| Crystal | Space group | System | Theory | Result |
|---|---|---|---|---|
| AgPt2CoAl4 | Cmmm | - | r2SCAN | density of states within about 0.2 eV of the Fermi level 0.345 states/eV per atom |
| intermetallic Rh4NiCu5 | P3m1 | +1% biaxial strain in the (0001) plane, other dimensions held | HSE06 | density of states within about 0.2 eV of the Fermi level 0.411 states/eV per atom; spin polarisation near the Fermi level -9.66 %; largest spin moment on one atom 1.205 μB |
| YFe2Al2 | I4/mmm | - | r²SCAN+rVV10 | density of states within about 0.2 eV of the Fermi level 0.752 states/eV per atom; spin polarisation near the Fermi level -24.66 %; largest spin moment on one atom 2.160 μB |
| intermetallic Zn4NiAgGa2 | P4/mmm | - | r2SCAN | density of states within about 0.2 eV of the Fermi level 0.330 states/eV per atom |
| lanthanum gold aluminum germanide La2Au3Al4Ge | P-4m2 | -3% uniaxial strain along [100] | r²SCAN+SOC | density of states within about 0.2 eV of the Fermi level 0.359 states/eV per atom; energy relative to the unstrained cell 6.738 meV/atom; uniaxial stress, positive in tension -3.521 GPa |
| L12 UIr3 | - | - | rSCAN | density of states within about 0.2 eV of the Fermi level 1.001 states/eV per atom; mean Fermi velocity 2.579 10⁵ m/s |
| MgPd5 | R32 | - | PBEsol | density of states within about 0.2 eV of the Fermi level 1.422 states/eV per atom |
| palladium indium fluoride PdIn2F5 | P4/mmm | -1% biaxial strain in the (001) plane | r2SCAN | density of states within about 0.2 eV of the Fermi level 0.070 states/eV per atom; energy relative to the unstrained cell 1.075 meV/atom; mean in-plane stress, positive in tension -0.453 GPa |